Measurements on Os on Si find a Schottky barrier for electrons of 0.7 eV (300 K, n-type; average where reported values spread). When Os on Si(001) is calculated with r2SCAN with HSE06 band edges (remark: this method failed a lab check: a barrier's change between two contacts on one III–V crystal; this method failed a lab check: a barrier's change between two nitrides or other such compounds on Si or Ge), the electron barrier is 0.526 eV and the hole barrier is 0.593 eV.
When an α-W(111)/Te4O9(0001) junction is calculated with r2SCAN+rVV10, the shortest distance across is 1.74 Å and the interface dipole is -0.873 eV.
We ran r2SCAN+rVV10 with HSE06 band edges on the Bi2Se3(0001)/LiI(100) heterointerface, coincidence cell 2 and found that its valence offset (film less substrate) is 0.429 eV and its conduction offset (film less substrate) is -4.31 eV.
We ran r2SCAN+rVV10 with HSE06 band edges on InGaZnO4(11-20) with a HoRh(110) overlayer (remark: this method failed a lab check: a barrier's change between two metals on one substrate; 4f levels left out) and found that its electron barrier is -0.144 eV and its hole barrier is 3.13 eV.